Si₂H₆ adsorbed on Ni/Si-terminated NiSi(111) precovered with 1.9 Me-amd per nm², 1.54 nm² cell, Me-amd: N,N'-dimethylacetamidinate | rev-vdW-DF2 (remark: an adsorbed state may be short-lived; the search may have missed a lower arrangement of the layer) | longest Si–H bond in the adsorbed species: 1.50 Å | Si–Si bond distance in the adsorbate: 2.34 Å
Si2H6 adsorbed on Si-terminated TaSi2(10-12) precovered with 11.8 Si per nm², 1.53 nm² cell | rev-vdW-DF2 | longest Si–H bond in the adsorbed species: 1.50 Å | Si–Si bond distance in the adsorbate: 2.35 Å